SrP3 (C2/m)
functional: r2SCAN
bulk modulus B$_{0}$: 51 GPa

monoclinic AgLa$_{4}$Te$_{3}$ (No. 13)
functional: r²SCAN+rVV10
bulk modulus B$_{0}$: 57 GPa